Computed values

| compound | space group | functional | G-modulus [GPa] | Young's modulus [GPa] |
|---|---|---|---|---|
| orthorhombic Ca2CdAs2 | Cmc2_1 | r²SCAN | 30 | 74 |
| orthorhombic Ba3Sr2Sn4O13 | Cmcm | r²SCAN+rVV10 | 88 | 221 |
| trigonal iridium ditelluride | P-3m1 | r²SCAN | 22 | 57 |
| CuGe2BP4 | I-4 | r²SCAN+rVV10 | 76 | 185 |